First-principles data

CaAuC2 [Amm2] by rev-vdW-DF2 (remark: doubtful: it includes the strain energy of another functional's geometry) → heat of formation 0.18 eV atom⁻¹
BPO4 [F-43m] by RPA@r²SCAN → heat of formation -2.32 eV atom⁻¹
As₃Ga₃InN [No. 6] by SevenNet-0 (machine-learned potential) → heat of formation -0.14 eV atom⁻¹
LaYCu2 [Fm-3m] by PET-OMat-S (machine-learned potential) → heat of formation -0.18 eV atom⁻¹
ordered ZnS₀.₅Se₀.₂₅Te₀.₂₅ [No. 99] by PET-MAD-S 1.6 (machine-learned potential) → heat of formation -0.57 eV atom⁻¹
ordered Cd₀.₂₅Hg₀.₇₅S₀.₂₅Se₀.₅Te₀.₂₅ [No. 8] by hybrid DFT (HSE06) → heat of formation -0.39 eV atom⁻¹
Mo2RuAl [P4mm] by PET-OMAD-S (machine-learned potential) → heat of formation -0.13 eV atom⁻¹
AlCs₂F₅ [No. 123] by DFT (r2SCAN) → heat of formation -3.51 eV atom⁻¹
V₅W₃ [No. 65] by hybrid DFT (HSE06) (remark: doubtful: it includes the strain energy of another functional's geometry) → heat of formation -0.06 eV atom⁻¹
ordered In₀.₃₇₅Ga₀.₃₇₅Al₀.₂₅N [No. 160] by PET-OMAD-S (machine-learned potential) → heat of formation -0.52 eV atom⁻¹
CoNiTe4 [P21/c] by DFT (PBEsol) → heat of formation -0.24 eV atom⁻¹
Mg2Cd2Se3Te [Cm] by DFT (r2SCAN) → heat of formation -0.94 eV atom⁻¹
Cu₂PbSe₄Zn [No. 82] by hybrid DFT (HSE06) → heat of formation -0.43 eV atom⁻¹
AgBr₂Li₃ [No. 139] by DFT (PBEsol) → heat of formation -0.99 eV atom⁻¹
Ac₂H₄S [No. 166] by PET-OMat-S+D3(BJ) (machine-learned potential) → heat of formation -1.08 eV atom⁻¹
Zr2CuGe [P4/mmm] by MACE-MPA-0 (machine-learned potential) → heat of formation -0.41 eV atom⁻¹
BaS₃Zr [No. 167] by DFT (r2SCAN) → heat of formation -2.16 eV atom⁻¹
Ag₂Li₂Se₄Ti [No. 21] by MACE-MPA-0 (machine-learned potential) → heat of formation -0.71 eV atom⁻¹
Al₃TaTi₂ [No. 65] by hybrid DFT (HSE06) → heat of formation -0.41 eV atom⁻¹
Ga₃Hg₃I₃SeTe₂ [No. 157] by rVV10 → heat of formation -0.41 eV atom⁻¹
Ca₂GaNbO₆ [No. 87] by MACE-MPA-0+D3(BJ) (machine-learned potential) → heat of formation -2.87 eV atom⁻¹
Si2TeS3 [Cm] by rVV10 → heat of formation -0.52 eV atom⁻¹
Au₃NbS₃Te [No. 160] by DFT (PBEsol) → heat of formation -0.35 eV atom⁻¹
Cu2NiO2 [R-3m] by DFT (r2SCAN) (remark: doubtful) → heat of formation -0.63 eV atom⁻¹
FeIrSi₂ [No. 123] by DFT-LDA (remark: doubtful: it includes the strain energy of another functional's geometry) → heat of formation -0.46 eV atom⁻¹
AsAu₂CuSe₄ [No. 121] by hybrid DFT (HSE06) → heat of formation -0.03 eV atom⁻¹
CaGe₂In₂ [No. 164] by SCAN → heat of formation -0.35 eV atom⁻¹
Au₅Ba₂S₆Y [No. 12] by PET-MAD-S 1.6 (machine-learned potential) → heat of formation -1.09 eV atom⁻¹
Ag₂O₃ [No. 43] by DFT (r2SCAN) (remark: doubtful) → heat of formation -0.04 eV atom⁻¹ [expt.: formation enthalpy = 33.9 kJ/mol, or 0.0703 eV/atom (298 K)]
ZrAuCu2 [Pmm2] by hybrid DFT (HSE06) (remark: doubtful: it includes the strain energy of another functional's geometry) → heat of formation -0.17 eV atom⁻¹
MoNb₂P₄Ta [No. 156] by hybrid DFT (HSE06) → heat of formation -1.03 eV atom⁻¹
inverse Heusler GaMn₂Ni [No. 216] by r²SCAN+rVV10 → heat of formation -0.21 eV atom⁻¹